DFT results

adsorbate-free Cu(110), surface Cu atom (bonded to 7 Cu, and to C of the adsorbate; 0.1 Å above the adsorbate-free surface's top heavy atom; one of 2 alike) beside the adsorbed product of the step ZnEt2 → ZnEt* + Et*, surface coverage 0.93 nm⁻²; r²SCAN+rVV10 (remark: the product may have lower forms); minimum Cu–Cu bond length: 2.42 angstrom; maximum Cu–Cu bond length: 2.56 angstrom; r(Cu_surf–C_ads): 2.13 angstrom